DFT results

La4 O12 Ti3(10-14) (space group R32, #155); r2SCAN; surface energy 1.16 J/m²
C1 F8 S1 (space group Cmc2_1, #36); HSE06+D3; calculated least direct gap 7.08 eV; density 1.98 g/cm³; energy above competing phases 38 meV/atom